Calculated properties

Compound, Space group, Theory, Result
NaMgBr3, P-6c2, r2SCAN+SOC, valence-band spin splitting 0.00 meV; conduction-electron spin splitting 0.00 meV
Hf1 K4 S4, "P-1, triclinic", r2SCAN+SOC, valence-band spin splitting 0.00 meV; k-linear spin-splitting coefficient of the valence band 0.00 eV Å; conduction-electron spin splitting 0.00 meV; linear spin-splitting coefficient of the conduction band 0.00 eV Å
Ga3 Ge2 O14 Sb1 Sr3, "P321, trigonal", r2SCAN+SOC, valence-band spin splitting 14 meV; k-linear spin-splitting coefficient of the valence band 0.21 eV Å; conduction-electron spin splitting 0.00 meV
Li14 O14 Pb3 Rb2, "Immm, orthorhombic", r2SCAN+SOC, valence-band spin splitting 0.00 meV; k-linear spin-splitting coefficient of the valence band 0.00 eV Å; conduction-electron spin splitting 0.00 meV; linear spin-splitting coefficient of the conduction band 0.00 eV Å
Mg2 Rb2 S2 Se1, "C2/m, monoclinic", r2SCAN+SOC, valence-band spin splitting 0.00 meV; k-linear spin-splitting coefficient of the valence band 0.00 eV Å; conduction-electron spin splitting 0.00 meV; linear spin-splitting coefficient of the conduction band 0.00 eV Å
Y3Ga5SnO14, P321, r2SCAN+SOC, valence-band spin splitting 16 meV; conduction-electron spin splitting 0.00 meV
F12 Na1 Rb2 Sc3, "R-3m, rhombohedral", r2SCAN+SOC, valence-band spin splitting 0.00 meV; k-linear spin-splitting coefficient of the valence band 0.00 eV Å; conduction-electron spin splitting 0.00 meV; linear spin-splitting coefficient of the conduction band 0.00 eV Å
Cs2 O5 Sb2, "P1, triclinic", r2SCAN+SOC, valence-band spin splitting 30 meV; conduction-electron spin splitting 0.00 meV; linear spin-splitting coefficient of the conduction band 0.13 eV Å